Computed values

ZnMoN2 (P63/mmc), +1.5% biaxial strain in the (10-10) plane; TM; energy difference ΔE with respect to the unstrained lattice 6.145 meV per atom; mean in-plane normal stress in the tension-positive convention 7.227 GPa
tetragonal Ta4N3 (I4/mmm, tetragonal), uniaxial ε_[001] = +2.4%, ε_⊥ = 0; PET-OMat-S (machine-learned potential); energy difference ΔE with respect to the unstrained lattice 11.67 meV per atom; tension-positive uniaxial stress 12.46 GPa
tetragonal SrMoF6 (I4/m, tetragonal), [110] axis strained uniaxially by +1%; MACE-MPA-0 (machine-learned potential) (remark: doubtful); energy difference ΔE with respect to the unstrained lattice 0.766 meV per atom; tension-positive uniaxial stress 1.090 GPa
tetragonal Sr3Sc2O5S (P4/mmm, tetragonal), +2.25% isotropic strain within the (001) plane; DFT-r2SCAN; energy difference ΔE with respect to the unstrained lattice 11.90 meV per atom; mean in-plane normal stress in the tension-positive convention 5.096 GPa
trigonal HfSSe (P3m1, trigonal), -4.5% isotropic strain within the (0001) plane; PET-MAD-S 1.6+D3(BJ) (machine-learned potential); energy difference ΔE with respect to the unstrained lattice 46.98 meV per atom; mean in-plane normal stress in the tension-positive convention -7.462 GPa
trigonal CaMg2Bi2 (P-3m1, trigonal), +1.5% isotropic strain within the (0001) plane; DFT-PBEsol; energy difference ΔE with respect to the unstrained lattice 3.291 meV per atom; mean in-plane normal stress in the tension-positive convention 1.185 GPa
epsilon-indium(II) selenide, [0001] axis strained uniaxially by -3%; PET-MAD-S 1.6+D3(BJ) (machine-learned potential); energy difference ΔE with respect to the unstrained lattice 3.160 meV per atom; tension-positive uniaxial stress -1.201 GPa
B1 calcia, [110]–[001] shear strain: +1.8%; r2SCAN+D4; energy difference ΔE with respect to the unstrained lattice 1.104 meV per atom; shear stress component 1.436 GPa
monoclinic ordered Al0.5Ga0.5SbO4 (P2, monoclinic), +1% isotropic strain within the (001) plane; DFT-r2SCAN; energy difference ΔE with respect to the unstrained lattice 2.465 meV per atom; mean in-plane normal stress in the tension-positive convention 3.776 GPa
monoclinic Rb2KInBr4 (P2/m, monoclinic), [001] axis strained uniaxially by -1%; DFT-r2SCAN; energy difference ΔE with respect to the unstrained lattice 0.152 meV per atom; tension-positive uniaxial stress -0.123 GPa
monoclinic ordered In0.75Ga0.25P0.5Sb0.5 (C2, monoclinic), +3% (100) biaxial strain, out-of-plane dimension fixed; DFT-PBEsol; energy difference ΔE with respect to the unstrained lattice 17.97 meV per atom; mean in-plane normal stress in the tension-positive convention 3.212 GPa
wurtzite zinc(II) selenide (P63mc, hexagonal), [1-100] axis strained uniaxially by +3%; Stillinger-Weber (force field); energy difference ΔE with respect to the unstrained lattice 4.932 meV per atom; tension-positive uniaxial stress 2.463 GPa